Simulation summary

With MACE-MPA-0 (machine-learned potential), we obtain for Ag7CuNi4Sn4 (space group Pm, no. 6) a shear modulus (Hill average) of 20.15 GPa, a Young's modulus (Hill average) of 55.92 GPa, a Poisson's ratio (Hill average) of 0.388, a longitudinal speed of sound in a polycrystal of 3.422 km/s, a transverse speed of sound in a polycrystal of 1.465 km/s and an elastic Debye temperature of 192.1 K.
With PET-MAD-S 1.6 (machine-learned potential), we obtain for Al4SbP3 (space group P-43m, no. 215) a shear modulus (Hill average) of 40.75 GPa, a Young's modulus (Hill average) of 102.0 GPa, an elastic constant C11 of 105.2 GPa, an elastic constant C12 of 50.13 GPa, an elastic constant C44 of 53.01 GPa and a Poisson's ratio (Hill average) of 0.252.
With PBE+D3(BJ), we obtain for t-Te a shear modulus (Hill average) of 24.07 GPa, a Young's modulus (Hill average) of 59.25 GPa, an energy relative to the P3121 structure of 0.00 meV/atom and a Poisson's ratio (Hill average) of 0.231. Experiment gives it a shear modulus of 16 GPa (trigonal), a Young's modulus of 41 GPa and a Poisson's ratio of 0.33 (hexagonal).
With PBE+D3, we obtain for CdZnS2 (space group P3m1, no. 156) (keeping the CdZnSe2 lattice) a shear modulus (Hill average) of 21.64 GPa, a Young's modulus (Hill average) of 52.95 GPa, an elastic constant C11 of 59.75 GPa, an elastic constant C12 of 18.83 GPa and an elastic constant C13 of 13.35 GPa.